Computed values

rev-vdW-DF2//r2SCAN+rVV10 run on Si(001)-(2×1), bare except at the reaction site, reaction CH3* + H* → CH4(g) (recombinative desorption) at facing atoms of two dimer rows (Ge-CH3 and Ge-H), 2.36 nm² supercell (remark: not checked against measurements; a bare dimer is flat rather than buckled in some state; a state with two lone dangling bonds may have a lower, spin-polarized form; includes a rearrangement after desorption; its electronic state is in doubt) finished: ΔE_des of the gaseous product = -0.67 eV
RPBE//r2SCAN+rVV10 run on OH-terminated amorphous Ta₂O₅ (4.7 OH nm⁻²), etch step *Ta + *OH + HI(g) → *Ta-I + H2O(g) (HI turning OH into H2O), initial Ta coordination: O at 1.86, O at 1.90, O at 1.93, O at 1.97, O at 2.16, O at 2.17 Å, lateral cell area 1.27 nm² (remark: not checked against measurements; a better way to the gas may need less; one patch of a glass that a learned potential made; the surface is metastable, as it has a lower form) finished: E_des of the gaseous product = -0.14 eV
rev-vdW-DF2//r2SCAN+rVV10 run on (010)-oriented β-Ga₂O₃ with a hydroxylated surface, 5.8 terminal and 5.8 bridge-bonded OH per nm², reaction O-Sn(NMe2)3* + H2O → O-Sn(NMe2)2(OH)* + HNMe2 (co-reactant's ligand exchange; following O-H* + Sn(NMe2)4 → O-Sn(NMe2)3* + HNMe2; the grafted Sn is bonded to one O and one OH of the surface), 1.37 nm² supercell (remark: not checked against measurements; includes a rearrangement after desorption; the reference surface relaxed to a lower form) finished: ΔE_des of the gaseous product = -0.16 eV
r2SCAN+rVV10 run on otherwise uncovered (101̄0) surface of InN, reaction NH3(g) + C2H5* → NH2* + C2H6(g) (exchange with a surface group; the molecule's H atom bonds to the surface group's C atom, and the rest of the molecule stays on the surface) at a surface In atom, co-adsorbed H on an adjacent N, slab supercell with 1.61 nm² surface area per side (remark: not checked against measurements; includes a rearrangement after desorption) finished: ΔE_des of the gaseous product = -0.28 eV
r2SCAN+rVV10 run on chlorinated m-HfO₂(1̄11), Cl areal density 9.2 × 10¹⁴ cm⁻², ligand transfer Cl* + HCOOH → HCOO* + HCl, which hands HCOO to a top Hf atom (originally bonded to 4 O and 3 Cl), 1.31 nm² supercell (remark: not checked against measurements; a far lower form of the product probably exists; includes a rearrangement after desorption; includes the strain of a crowded layer; the product has a lower form) finished: energy change on desorption of the gaseous product = -0.24 eV
rev-vdW-DF2//r2SCAN+rVV10 run on alpha-cristobalite SiO₂ (101) surface, single silanol coverage 4.9 /nm², reaction O-SiH2(NEt2)* + OH → O-SiH(NEt2)(OH)* + H (ligand's substitution by a radical; following O-H* + SiH2(NEt2)2 → O-SiH2(NEt2)* + HNEt2; the grafted Si is bonded to one O of the surface), 1.63 nm² supercell (remark: not checked against measurements; includes a rearrangement after desorption) finished: ΔE_des of the gaseous product = -0.06 eV
r2SCAN+rVV10 run on GaP (110) surface, no adsorbates, etch step *Ga + *PH2 + HCl(g) → *Ga-Cl + PH3(g) (HCl turning PH2 into PH3; once the site has reacted with 2 HCl), 1.25 nm² supercell (remark: not checked against measurements; a better way to the gas may need less) finished: energy change on desorption of the gaseous product = 1.02 eV
HSE06-D3(BJ)//r2SCAN+rVV10 with a ωB97M-V cluster correction run on NH₂/NH-terminated β-Si₃N₄(101̄0) (4.5 NH₂/nm², 4.5 NH/nm²), etch step (*N)2Si(OH)2 + H2O(g) + H2O(g) → (*N)Si(OH)3 + *NH + H2O(g) (H2O breaking the Si-N back bond, with a second H2O as the proton's relay; once the site has reacted with 1 H2O), cell area 1.32 nm² (remark: not checked against measurements; a better way to the gas may need less) finished: E_des of the gaseous product = 0.46 eV
RPBE//r2SCAN+rVV10 run on LiF (100), ligand transfer F* + Hacac → acac* + HF, which hands acac to a top Li atom (originally bonded to 5 F), 1.18 nm² supercell (remark: not checked against measurements; includes a rearrangement after desorption; other bonds change too; the ligand ends on another atom) finished: energy change on desorption of the gaseous product = -0.24 eV
rev-vdW-DF2//r2SCAN+rVV10 run on GaN(0001) (0.75 ML OH + 0.25 ML H₂O, occupying all Ga top sites), etch step *Ga + *OH + HBr(g) → *Ga-Br + H2O(g) (HBr turning OH into H2O), 1.05 nm² supercell (remark: not checked against measurements; a better way to the gas may need less; other bonds change too; the polar slab has an unscreened field; the surface is metastable, as it has a lower form) finished: energy change on desorption of the gaseous product = 0.09 eV
r2SCAN+rVV10 run on Al₂O₃(11̄02) (α phase) with a hydroxylated surface of 4.1 terminal and 4.1 bridging OH per square nanometre, etch step *Al + *OH + HI(g) → *Al-I + H2O(g) (HI turning OH into H2O), cell area 1.22 nm² (remark: not checked against measurements; a better way to the gas may need less) finished: E_des of the gaseous product = 1.53 eV
ωB97M-V//r2SCAN+rVV10 run on β-ZrF4(100), ligand transfer F* + SiCl4 → Cl* + SiFCl3, which hands Cl to a top Zr atom (originally bonded to 6 F; already with 2 Cl in place of as many F), 1.54 nm² cell (remark: not checked against measurements; includes a rearrangement after desorption; other bonds change too) finished: energy change on desorption of the gaseous product = -0.49 eV